DFT results

[r²SCAN] ZrAgAu in Imm2: average Zr Bader charge = 1.56 e, average Ag Bader charge = -0.48 e, average Au Bader charge = -1.08 e
[r2SCAN+rVV10] monoclinic CH4MoN2O4 in P2/c, No. 13: average Mo Bader charge = 2.78 e, average C Bader charge = 2.05 e, average O Bader charge = -1.05 e, average N Bader charge = -1.29 e, average H Bader charge = 0.48 e
[r²SCAN] rhombohedral AsAu2Sb in R-3m, No. 166: average Au Bader charge = -0.38 e, average Sb Bader charge = 0.65 e, average As Bader charge = 0.10 e
[r2SCAN+rVV10] monoclinic C16H9N3O2 in Cc, No. 9: average C Bader charge = 0.19 e, average H Bader charge = 0.09 e, average O Bader charge = -1.16 e, average N Bader charge = -0.52 e
[r²SCAN] orthorhombic La-Cu-Ag compound La6Cu2Ag in Immm, No. 71: average La Bader charge = 0.74 e, average Cu Bader charge = -1.36 e, average Ag Bader charge = -1.75 e
[r²SCAN] zircon-type O4SiZr: average Zr Bader charge = 2.77 e, average Si Bader charge = 3.32 e, average O Bader charge = -1.52 e
[r2SCAN+rVV10] Ba6Te5Se in C2/m: average Ba Bader charge = 1.42 e, average Te Bader charge = -1.41 e, average Se Bader charge = -1.46 e
[r²SCAN] tetragonal holmium palladium silicide HoPd2Si2 in I4/mmm, No. 139: average Ho Bader charge = 1.70 e, average Pd Bader charge = -0.84 e, average Si Bader charge = -0.01 e
[r2SCAN+rVV10] monoclinic CH4LiO3P in P21/c, No. 14: average Li Bader charge = 0.90 e, average H Bader charge = 0.21 e, average C Bader charge = -0.77 e, average P Bader charge = 3.68 e, average O Bader charge = -1.56 e
[r2SCAN+rVV10] triclinic C13H13IO4S in P-1, No. 2: average C Bader charge = 0.18 e, average H Bader charge = 0.08 e, average O Bader charge = -1.22 e, average S Bader charge = 1.37 e, average I Bader charge = 0.10 e
[r2SCAN+U] Ag2CuRhO4 in P2/m: average Ag Bader charge = 0.54 e, average Cu Bader charge = 1.22 e, average Rh Bader charge = 1.61 e, average O Bader charge = -0.98 e
[r²SCAN] InCrO4F in C2/m: average In Bader charge = 2.15 e, average Cr Bader charge = 2.25 e, average O Bader charge = -0.92 e, average F Bader charge = -0.74 e
[r²SCAN] monoclinic Nd-Pd-Sn compound Nd3Pd5Sn5 in C2/m, No. 12: average Nd Bader charge = 1.54 e, average Pd Bader charge = -0.84 e, average Sn Bader charge = -0.09 e
[r²SCAN] trigonal Sc-Ir-Zn compound Sc2Ir3Zn in P-3m1, No. 164: average Sc Bader charge = 1.62 e, average Ir Bader charge = -1.24 e, average Zn Bader charge = 0.48 e
[r²SCAN] triclinic lanthanum cobalt silicide La3CoSi3 in P-1, No. 2: average La Bader charge = 1.23 e, average Co Bader charge = -0.66 e, average Si Bader charge = -1.01 e
[r²SCAN] Y2Rh3Ir3B4 in P2/m: average Y Bader charge = 1.78 e, average Rh Bader charge = -0.44 e, average Ir Bader charge = -0.71 e, average B Bader charge = -0.03 e
[r2SCAN+rVV10] triclinic C18H12N6 in P-1, No. 2: average C Bader charge = 0.37 e, average H Bader charge = 0.08 e, average N Bader charge = -1.27 e
[r²SCAN] monoclinic barium nickel carbide Ba4Ni3C5 in C2/m, No. 12: average Ba Bader charge = 1.28 e, average Ni Bader charge = -0.12 e, average C Bader charge = -0.95 e
[r2SCAN+U] orthorhombic B2CrNi5O10 in Pmc21, No. 26: average Ni Bader charge = 1.38 e, average Cr Bader charge = 1.87 e, average B Bader charge = 2.41 e, average O Bader charge = -1.36 e
[r2SCAN+U] quadruple perovskite BiMn7O12 in Cm, No. 8: average Bi Bader charge = 1.97 e, average Mn Bader charge = 1.82 e, average O Bader charge = -1.22 e
[r2SCAN+rVV10] monoclinic AsH4NO2 in P21/c, No. 14: average N Bader charge = -1.26 e, average H Bader charge = 0.51 e, average As Bader charge = 1.76 e, average O Bader charge = -1.26 e
[r2SCAN+rVV10] monoclinic barium yttrium gold telluride BaYAuTe3 in C2/m, No. 12: average Ba Bader charge = 1.38 e, average Y Bader charge = 1.86 e, average Au Bader charge = -0.31 e, average Te Bader charge = -0.98 e
[r²SCAN] tetragonal Cu4La3O2Sb4 in I4/mmm, No. 139: average La Bader charge = 1.83 e, average Cu Bader charge = -0.03 e, average Sb Bader charge = -0.66 e, average O Bader charge = -1.36 e
[r²SCAN] orthorhombic BaMgO8V2Zn in Iba2, No. 45: average Ba Bader charge = 1.64 e, average Mg Bader charge = 1.77 e, average Zn Bader charge = 1.42 e, average V Bader charge = 2.25 e, average O Bader charge = -1.17 e
[r²SCAN] SrIrGa4 in Pmma: average Sr Bader charge = 1.34 e, average Ir Bader charge = -1.50 e, average Ga Bader charge = 0.04 e
[r²SCAN] orthorhombic Mg-Ir-Bi compound Mg8Ir2Bi3 in Cmmm, No. 65: average Mg Bader charge = 1.50 e, average Ir Bader charge = -3.82 e, average Bi Bader charge = -1.44 e
[r²SCAN] AlAs3O9 in Cc: average Al Bader charge = 2.62 e, average As Bader charge = 2.91 e, average O Bader charge = -1.26 e
[r²SCAN] monoclinic sodium manganese chromium sulfide Na3MnCr2S6 in C2/m, No. 12: average Na Bader charge = 0.85 e, average Mn Bader charge = 1.37 e, average Cr Bader charge = 1.43 e, average S Bader charge = -1.13 e
[r2SCAN+rVV10] monoclinic Ba-Ir-Au compound Ba8IrAu2 in C2/m, No. 12: average Ba Bader charge = 0.64 e, average Ir Bader charge = -2.05 e, average Au Bader charge = -1.54 e
[r2SCAN+rVV10] C10H10FeN12O2 in P21/c: average Fe Bader charge = 1.35 e, average C Bader charge = 0.65 e, average O Bader charge = -1.22 e, average N Bader charge = -0.72 e, average H Bader charge = 0.33 e
[r²SCAN] Y3Au4Si2 in C2/m: average Y Bader charge = 1.84 e, average Au Bader charge = -1.28 e, average Si Bader charge = -0.20 e
[r²SCAN] C15 Zn2Zr: average Zr Bader charge = 1.11 e, average Zn Bader charge = -0.56 e